Simulation summary

PET-MAD-S 1.6 (machine-learned potential) gives CsRbAuInCl6 (space group F-43m) a formation enthalpy of -1.52 eV per atom.
PET-OMat-S (machine-learned potential) predicts that HfTa3C4 (space group Pm-3m) (on the lattice of Ta3NbC4) has a B_0 of 317 GPa.
DFT-PBEsol predicts that MgLa2O4 (space group I4/mmm) has an a of 3.873 Å, a unit-cell parameter c of 12.42 Å, a calculated density of 6.528 g/cc, an avg. NN distance r_NN of 2.118 Å, a shortest bond length from La to its first coordination sphere of 2.304 Å and a maximum distance from La to its first-shell neighbors of 2.785 Å.
HSE06@PBE gives cubic SnCs4S4 (space group P-43m, cubic) (+1.2% equibiaxial strain in (001)) a theoretical E_g of 3.43 eV.
DFT (r2SCAN) predicts that Hf3P2S3 (space group P-62m) (-4.5% biaxial strain in the (0001) plane) has a theoretical E_g of 0.00 eV.
DFT-PBE gives monoclinic CdMgTe2 (space group Cm, monoclinic) a total (electronic + ionic) dielectric constant of 9.7.
PET-OMat-S (machine-learned potential) predicts that tetragonal Ni6FeMn (space group P4/mmm, tetragonal) ((001) in-plane biaxial strain of +1.6%, no out-of-plane cell relaxation) has a total energy per atom referenced to zero strain of 6.723 meV atom⁻¹ and an average of the two in-plane principal stresses (tension taken as positive) of 5.840 GPa.
DFT (r2SCAN) gives an atomically thin sheet of SnSb2Se2Te2 (+0.8% uniaxial strain along the shortest lattice vector) (remark: doubtful) an ionization energy of 4.65 eV.
DFT (LDA) gives ZrO2 (space group P42/nmc) (at 3 GPa) a total (electronic + ionic) dielectric constant of 35.8. Measurements on ZrO2 (tetragonal, P42/nmc) at ambient pressure find a static permittivity of 26 (ceramic, 298 K, at 100 kHz).
GW (G₀W₀@PBE) predicts that wurtzite MgS (space group P63mc) (started as Cmc21) has a theoretical E_g of 5.13 eV.
DFT (r2SCAN) predicts that tetragonal TiWO4 (space group I-4m2, tetragonal) (-1.5% equibiaxial strain in (001)) has a strain perpendicular to the (001) plane of 0.621 %.
DFT-PBEsol gives Sc2GaAl2Sb5 (space group Cm) an a of 7.570 Å, a cell length b of 23.04 Å, a unit-cell parameter c of 4.380 Å, a calculated density of 4.383 g/cc and an avg. NN distance r_NN of 2.693 Å.
DFT-PBEsol predicts that BaTiO3 (space group Amm2) (+1.5% uniaxial strain along [001], other dimensions held) has an avg. NN distance r_NN of 2.069 Å, a shortest bond length from O to its first coordination sphere of 1.856 Å and a maximum distance from O to its first-shell neighbors of 1.990 Å.
hybrid DFT (HSE06) gives tetragonal GeSi5N8 (space group I-4, tetragonal) a theoretical E_g of 5.21 eV.
rigid-ion Morse (force field) predicts that tetragonal ZrAl2BaO6 (space group I-42m, tetragonal) has a frequency of the lowest Γ-point optical mode (negative values denote imaginary frequencies) of -210.7 cm⁻¹.
SevenNet-l3i5 (machine-learned potential) predicts that tetragonal VMoN2 (space group P4/mmm, tetragonal) has a formation enthalpy of -0.53 eV per atom.
DFT-PBE gives Cu3In2AlO6 (space group C2/m) (remark: doubtful: the result may have an error that comes from the set-up or the analysis) a maximum distance from O to its first-shell neighbors of 2.201 Å.
LAK gives rhombohedral SnTe (tin monotelluride) (space group R-3m, rhombohedral) (lattice parameters set to GeTe values) (remark: doubtful) a density of states within about 0.2 eV of the Fermi energy of 0.177 states/eV per atom.
DFT (LDA) gives monoclinic InCu2ScO4 (space group C2/m, monoclinic) ((001) in-plane biaxial strain of -3%, no out-of-plane cell relaxation) a CBM effective mass of 0.50 m0.
GFN1-xTB (tight binding) predicts that hexagonal SiGe (space group P-6m2, hexagonal) (uniaxially strained by -2% along [11-20]) has a total energy per atom referenced to zero strain of 3.298 meV atom⁻¹ and an axial stress under uniaxial loading (tensile positive) of -2.321 GPa.
DFT (r2SCAN) gives monoclinic ScLaSi2O7 (space group C2, monoclinic) an a of 6.941 Å, a cell length b of 8.808 Å, a unit-cell parameter c of 4.675 Å, a calculated density of 4.156 g/cc, an avg. NN distance r_NN of 1.734 Å and a cell angle beta (conventional cell) of 100.3 degrees.
DFT (r2SCAN) gives BaMgTe2O7 (space group Ama2) (+3% uniaxial strain along [100], other dimensions held) a CBM effective mass of 1.05 m0.
DFT-PBEsol gives monoclinic LiPSe2 (space group Cc, monoclinic) a volume of 20.3 Å^3/atom.
DFT-PBE gives fluorite-type nickel disilicide a density of states within about 0.2 eV of the Fermi energy of 0.295 states/eV per atom and a mean carrier speed at the Fermi energy of 6.611 10⁵ m/s.
DFT-PBEsol gives orthorhombic ZrHf2Dy (space group Pmm2, orthorhombic) a maximum distance from Dy to its first-shell neighbors of 3.257 Å.
PBEsol+D3(BJ) gives rhombohedral AlGaIn2O6 (space group R3, rhombohedral) (uniaxially strained by -0.75% along [1-100]) a theoretical E_g of 2.12 eV.
DFT-PBEsol gives LiMgIn2 (space group F-43m) a volume of 21.9 Å^3/atom.
DFT-PBE gives rhombohedral ZrNb4N5 (space group R-3m, rhombohedral) (lattice parameters set to Hf4ZrN5 values) a density of states within about 0.2 eV of the Fermi energy of 0.470 states/eV per atom.
hybrid DFT (HSE06) gives MgO (space group Fm-3m) a theoretical E_g of 6.20 eV. Experiment gives it a band gap of 7.7 eV (direct, optical).
GFN1-xTB (tight binding) gives hexagonal SnMoW2S8 (space group P-6m2, hexagonal) (remark: doubtful: it relaxed to a cell whose proportions differ from the given one's by over 8%) a Hill shear modulus of 26.75 GPa, a Hill-averaged Young's modulus of 70.99 GPa, a C11 of 192.9 GPa, a C12 of 48.02 GPa and a C13 of 19.44 GPa.
rev-vdW-DF2 gives hexagonal MgSnS2 (space group P-6m2, hexagonal) a theoretical lowest direct band-gap energy E_dir of 0.468 eV.
DFT-PBEsol gives monoclinic Ti3WO8 (space group C2/m, monoclinic) (-1% equibiaxial strain in (001)) a density of states within about 0.4 eV of the Fermi energy of 0.499 states/eV per atom.